Crystal  Symmetry  System  Functional  Remark  Result
cobalt disilicide  Fm3̄m  free-standing (111) nanofilm (thickness 0.61 nm), atomic layers: 6, termination: Si on Co (both surfaces), as-cut outer layer spacing: 0.77 Å, adsorbate: F (ordered, top surface), coverage: 8.2 atoms/nm², temperature: 300 K, current direction: [12̄1]  DFT-r2SCAN  not checked against measurements  ballistic conductance per unit width G/W 4.06 G₀/nm; ballistic Landauer conductance per cross-sectional area G/A 0.512 ×10¹⁵ S/m²; area-normalized ballistic conductance relative to bulk 0.631; fraction of bulk conductivity at the same constant scattering time 0.634; ballistic conductance relative to the clean film along the same crystal direction 0.494
nickel monoaluminide  Pm3̄m  free-standing (100) nanofilm (thickness 1.29 nm), 9-atomic-layer slab, Al termination on both surfaces, ordered Cl overlayer adsorbed on the upper one at a coverage of 6.1 atoms/nm², 300 K, current ∥ [010]  RPBE on rescaled r²SCAN geometries  not checked against measurements  ballistic conductance per unit width G/W 14.9 G₀/nm; ballistic Landauer conductance per cross-sectional area G/A 0.881 ×10¹⁵ S/m²; area-normalized ballistic conductance relative to bulk 0.912; fraction of bulk conductivity at the same constant scattering time 0.793; ballistic conductance relative to the clean film along the same crystal direction 0.921
Ir  Fm-3m  free-standing 0.68 nm thick (110) film, 5 atomic layers, with 9.5 O atoms/nm² adsorbed in an ordered layer on the top face, 300 K, current along [1-10]  PBEsol + non-self-consistent spin-orbit coupling on rescaled r²SCAN geometries  not checked against measurements  ballistic conductance per width G/W at -0.2 eV relative to the Fermi level 8.74 G₀/nm; ballistic conductance per width G/W at -0.1 eV relative to the Fermi level 8.87 G₀/nm; ballistic conductance per width G/W at +0.1 eV relative to the Fermi level 11.4 G₀/nm; ballistic conductance per width G/W at +0.2 eV relative to the Fermi level 11.7 G₀/nm
molybdenum disilicide  I4/mmm  free-standing (001) nanofilm (thickness 0.78 nm), [010] transport at 300 K, 6 atomic layers, two Si-terminated surfaces with an as-cut outer Si–Mo interlayer distance of 1.29 Å  DFT-r2SCAN  not checked against measurements; very sensitive to the Fermi level  ballistic conductance per unit width G/W 3.21 G₀/nm; ballistic Landauer conductance per cross-sectional area G/A 0.318 ×10¹⁵ S/m²; area-normalized ballistic conductance relative to bulk 2.94; fraction of bulk conductivity at the same constant scattering time 2.28
aluminum  Fm3̄m  free-standing (111) nanofilm (thickness 1.15 nm), slab of 5 atomic layers, ordered H adlayer (7.3 atoms/nm²) on the top surface, 300 K, transport along [12̄1]  RPBE on rescaled r²SCAN geometries  not checked against measurements  ballistic conductance per width G/W at -0.2 eV relative to the Fermi level 14.1 G₀/nm; ballistic conductance per width G/W at -0.1 eV relative to the Fermi level 14.5 G₀/nm; ballistic conductance per width G/W at +0.1 eV relative to the Fermi level 15.3 G₀/nm; ballistic conductance per width G/W at +0.2 eV relative to the Fermi level 15.2 G₀/nm
copper  Fm3̄m  free-standing (111) nanofilm (thickness 1.24 nm), slab of 6 atomic layers, ordered F adlayer (9 atoms/nm²) on the top surface, 300 K, transport along [101̄]  DFT-r2SCAN  not checked against measurements  ballistic conductance per unit width G/W 13.9 G₀/nm; ballistic Landauer conductance per cross-sectional area G/A 0.868 ×10¹⁵ S/m²; area-normalized ballistic conductance relative to bulk 0.739; fraction of bulk conductivity at the same constant scattering time 0.562; ballistic conductance relative to the clean film along the same crystal direction 0.719
cobalt monosilicide  P2₁3  free-standing (110) nanofilm (thickness 1.24 nm), 24 layers of atoms, both sides ending in Si and cut 0.58 Å out from the next Co/Si plane, temperature 300 K, conduction along [001]  DFT-r2SCAN  not checked against measurements; magnetic here, unlike the bulk, perhaps spuriously; functionals differ widely on its moments  ballistic conductance per width G/W at -0.2 eV relative to the Fermi level 3.47 G₀/nm; ballistic conductance per width G/W at -0.1 eV relative to the Fermi level 3.01 G₀/nm; ballistic conductance per width G/W at +0.1 eV relative to the Fermi level 2.47 G₀/nm; ballistic conductance per width G/W at +0.2 eV relative to the Fermi level 3.82 G₀/nm
titanium trialuminide  I4/mmm  free-standing (101) nanofilm (thickness 0.79 nm), D022 structure, 9 atomic layers, both faces Al-terminated and cut 0.87 Å above the next Al layer, 300 K, current along [1-1-1]  RPBE on rescaled r²SCAN geometries  not checked against measurements  ballistic conductance per width G/W at -0.2 eV relative to the Fermi level 5.32 G₀/nm; ballistic conductance per width G/W at -0.1 eV relative to the Fermi level 4.44 G₀/nm; ballistic conductance per width G/W at +0.1 eV relative to the Fermi level 3.65 G₀/nm; ballistic conductance per width G/W at +0.2 eV relative to the Fermi level 3.10 G₀/nm